First-principles data

We ran transition-state theory on RPBE//r²SCAN+rVV10 on the etch step (*CH2)(*O)2SiF + HCl(g) → (*O)2SiClF + *CH3 (HCl breaking the Si-C back bond; CH2 in place of one of the site's O neighbours) on α-cristobalite SiO2(101) with 4.9 single silanols per nm² (1.63 nm² cell) (remark: r2SCAN+rVV10 missed its lab check on barriers) and found that its log10 of the rate of crossing the barrier in s⁻¹ (from the gas at 1 Torr, per free site, 25 °C) is -36.0, its log10 of the rate of crossing the barrier in s⁻¹ (from the gas at 1 Torr, per free site, 250 °C) is -19.4, its log10 of the rate of crossing the barrier in s⁻¹ (from the gas at 1 Torr, per free site, 600 °C) is -10.5 and its log10 of the rate constant of crossing the barrier in s⁻¹ (from the adsorbed state, 25 °C) is -28.1.
When the reaction GeH4(g) → GeH3* + H* (dissociative adsorption; GeH3 goes to the Si adatom and H to the Si rest atom) at an adatom and the nearest rest atom (bare Si and bare Si) on clean Si(111)-(2×2) with adatoms (1.54 nm² surface cell) is calculated with transition-state theory on HSE06-D3(BJ)//r²SCAN+rVV10 (remark: r2SCAN+rVV10 missed its lab check on barriers), the log10 of the rate of crossing the barrier in s⁻¹ (from the gas at 1 Torr, per free site, 400 °C) is 0.0, the log10 of the rate of crossing the barrier in s⁻¹ (from the gas at 1 Torr, per free site, 600 °C) is 1.0, the log10 of the rate of crossing the barrier in s⁻¹ (from the gas at 1 Torr, per free site, 800 °C) is 1.6, the log10 of the rate of crossing the barrier in s⁻¹ (from the gas at 1 Torr, per free site, 1000 °C) is 2.1, the log10 of the rate constant of crossing the barrier in s⁻¹ (from the adsorbed state, 400 °C) is 5.7 and the log10 of the rate constant of crossing the barrier in s⁻¹ (from the adsorbed state, 600 °C) is 7.1.
We ran transition-state theory on RPBE//r²SCAN+rVV10 on the reaction Si2H6(g) → SiH3* + SiH3* (dissociative adsorption; SiH3 goes to the Ge atom and SiH3 to the Si atom) at two bonded surface atoms (bare Si and bare Ge) on otherwise H-terminated Si(110) (1.25 nm² surface cell) (remark: r2SCAN+rVV10 missed its lab check on barriers) and found that its log10 of the rate of crossing the barrier in s⁻¹ (from the gas at 1 Torr, per free site, 400 °C) is -5.4, its log10 of the rate of crossing the barrier in s⁻¹ (from the gas at 1 Torr, per free site, 600 °C) is -3.8, its log10 of the rate of crossing the barrier in s⁻¹ (from the gas at 1 Torr, per free site, 800 °C) is -2.8 and its log10 of the rate of crossing the barrier in s⁻¹ (from the gas at 1 Torr, per free site, 1000 °C) is -2.1.